Computed values

According to optB88-vdW//rev-vdW-DF2, the elementary step IrH(PF<sub>3</sub>)* + * → IrH* + PF<sub>3</sub>* on Ir(111) (remark: the same calculation in rev-vdW-DF2 missed its lab check; an earlier saddle may be higher) has a transition-state energy relative to the adsorbed reactant of 0.72 eV.
At the rev-vdW-DF2 level, HCOOH* → CHOH* + O* on Mo(321) (remark: this method missed its lab check) shows a transition-state energy relative to the adsorbed reactant of 0.40 eV and a TS energy vs. gas-phase reactant of -1.36 eV.
According to r2SCAN+rVV10//rev-vdW-DF2, the reaction Hf(N(CH3)2)3N* → Hf(N(CH3)2)3* + N* on Hf/N-terminated HfN(100) (remark: the same calculation in rev-vdW-DF2 missed its lab check; the program warned about an electronic state) has a transition-state energy relative to the adsorbed reactant of 3.04 eV.
According to rev-vdW-DF2, decomposition of adsorbed Al(CH<sub>3</sub>)<sub>2</sub> to adsorbed Al(CH<sub>3</sub>) and adsorbed CH<sub>3</sub> on Al/Rh-terminated RhAl(110) (remark: this method missed its lab check) has a transition-state energy relative to the adsorbed reactant of 0.25 eV.
According to RPBE//rev-vdW-DF2, SiCl(CH<sub>3</sub>)<sub>2</sub>* → Si(CH<sub>3</sub>)<sub>2</sub>* + Cl* on W(110) has a transition-state energy relative to the adsorbed reactant of 0.07 eV.
At the r2SCAN+rVV10//rev-vdW-DF2 level, the reaction CH2C(C)CH2* → CH2CC* + CH2* on Ru(10-11) (remark: the same calculation in rev-vdW-DF2 missed its lab check) shows a transition-state energy relative to the adsorbed reactant of 0.76 eV.
According to optB88-vdW//rev-vdW-DF2, the dissociation step SiH<sub>3</sub>SiH(a) → SiH<sub>3</sub>(a) + SiH(a) on the Si-terminated C49-TiSi<sub>2</sub>(021) slab (bulk cell with a < c < b) (remark: the same calculation in rev-vdW-DF2 missed its lab check) has a transition-state energy relative to the adsorbed reactant of 0.49 eV.
According to optB88-vdW//rev-vdW-DF2, decomposition of adsorbed Co(PF<sub>2</sub>)(PF<sub>3</sub>) to adsorbed Co(PF<sub>3</sub>) and adsorbed PF<sub>2</sub> on Al/Co-terminated CoAl(110) (remark: the same calculation in rev-vdW-DF2 missed its lab check; an earlier saddle may be higher) has a transition-state energy relative to the adsorbed reactant of 0.70 eV.
At the RPBE//rev-vdW-DF2 level, the reaction Ni(CH2CHCH2)(Cp)* → Ni(CH2CHCH)(Cp)* + H* on Ni/Si-terminated NiSi(111) precovered with 2.6 Si per nm² (A = 1.16 nm²) shows a transition-state energy relative to the adsorbed reactant of 1.14 eV and a TS energy vs. gas-phase reactant of 0.70 eV.
According to r2SCAN+rVV10//rev-vdW-DF2, the reaction SiHN(CH3)2* → SiN(CH3)2* + H* on Si-terminated ZrSi2(021) (axes c < a < b) (remark: the same calculation in rev-vdW-DF2 missed its lab check) has a transition-state energy relative to the adsorbed reactant of 0.27 eV.
According to rev-vdW-DF2, the reaction CH2OH* → HCHO* + H* on Rh(211) (remark: this method missed its lab check) has a transition-state energy relative to the adsorbed reactant of 0.56 eV.
According to optB88-vdW//rev-vdW-DF2, the cleavage of chain-like *C6 into *CCCCC and *C on the Si-terminated (110) facet of Mo<sub>3</sub>Si (chain-C6: a chain of bare carbon atoms) (remark: the same calculation in rev-vdW-DF2 missed its lab check) has a transition-state energy relative to the adsorbed reactant of 1.06 eV.
According to RPBE//rev-vdW-DF2, the elementary step SiH* → H* + Si* on the Si-terminated TaSi<sub>2</sub>(10-12) slab has a transition-state energy relative to the adsorbed reactant of 0.56 eV.
According to RPBE//rev-vdW-DF2, the reaction HMe-amd* → Me-amd* + H* on Ni-terminated δ-Ni2Si(100) (axes b < a < c) (HMe-amd: N,N'-dimethylacetamidine, Me-amd: N,N'-dimethylacetamidinate) has a transition-state energy relative to the adsorbed reactant of 0.83 eV and a TS energy vs. gas-phase reactant of 0.11 eV.
According to RPBE//rev-vdW-DF2, the reaction C2H5* → CH3* + CH2* on Si-terminated tetragonal WSi2(112) has a transition-state energy relative to the adsorbed reactant of 2.69 eV.
At the RPBE//rev-vdW-DF2 level, the splitting of adsorbed MoOBr<sub>2</sub> into adsorbed MoOBr and one bromine adatom on the silicon-terminated (10-11) plane of hexagonal MoSi<sub>2</sub> shows a transition-state energy relative to the adsorbed reactant of 0.77 eV.
According to optB88-vdW//rev-vdW-DF2, CH<sub>2</sub>OH(ads) → CH<sub>2</sub>(ads) + OH(ads) on Al-terminated theta-CuAl<sub>2</sub>(001) (remark: the same calculation in rev-vdW-DF2 missed its lab check) has a transition-state energy relative to the adsorbed reactant of 0.48 eV.
According to r2SCAN+rVV10//rev-vdW-DF2, cleavage of iodine from surface-bound NbI<sub>3</sub>, with NbI<sub>2</sub> and I both staying adsorbed, on NbSi<sub>2</sub>(10-12) terminated by silicon (remark: the same calculation in rev-vdW-DF2 missed its lab check; the surface itself rearranges) has a transition-state energy relative to the adsorbed reactant of 0.41 eV.
According to r2SCAN+rVV10//rev-vdW-DF2, the elementary step SiCl<sub>2</sub>N(C(CH<sub>3</sub>)(NCH(CH<sub>3</sub>)<sub>2</sub>))(CH(CH<sub>3</sub>)<sub>2</sub>)* → SiClN(C(CH<sub>3</sub>)(NCH(CH<sub>3</sub>)<sub>2</sub>))(CH(CH<sub>3</sub>)<sub>2</sub>)* + Cl* over CoSi<sub>2</sub>(111) with Si termination (remark: the same calculation in rev-vdW-DF2 missed its lab check) has a transition-state energy relative to the adsorbed reactant of 0.52 eV.
At the optB88-vdW//rev-vdW-DF2 level, the reaction Ni(acac)2* → Ni(CH3C(O)CHC(CH2)O)(acac)* + H* on Si-terminated NiSi2(111) (acac: acetylacetonate) (remark: the same calculation in rev-vdW-DF2 missed its lab check; a lower path, on which other bonds change too, may exist; the barrier may be too low, as DFT didn't follow the whole path) shows a transition-state energy relative to the adsorbed reactant of 1.16 eV and a TS energy vs. gas-phase reactant of -0.81 eV.
At the rev-vdW-DF2 level, the bond-breaking step that turns adsorbed CH<sub>3</sub>CH(CH)CH<sub>3</sub> into adsorbed CH<sub>3</sub>CH(C)CH<sub>3</sub> plus hydrogen adatom on Al/Ni-terminated NiAl(110) (remark: this method missed its lab check) shows a transition-state energy relative to the adsorbed reactant of 0.32 eV.
At the rev-vdW-DF2 level, the reaction AlH(CH3CH(CH3)O)* → Al(CH3CH(CH3)O)* + H* on Al-terminated Al3Ti(110) (remark: this method missed its lab check) shows a transition-state energy relative to the adsorbed reactant of 0.86 eV.
At the r2SCAN+rVV10//rev-vdW-DF2 level, the reaction Pt(MeCp)(CH3)* → Pt(CH3)* + (MeCp)* on Si-terminated PtSi(011) (axes b < a < c) (remark: the same calculation in rev-vdW-DF2 missed its lab check; the saddle has no imaginary mode on a rigid slab) shows a transition-state energy relative to the adsorbed reactant of 0.16 eV.
According to RPBE//rev-vdW-DF2, the decomposition of surface-bound CH<sub>2</sub>NH<sub>2</sub> to surface-bound CH<sub>2</sub> and NH<sub>2</sub> on aluminum-terminated Al<sub>3</sub>Ta(110) has a transition-state energy relative to the adsorbed reactant of 1.53 eV.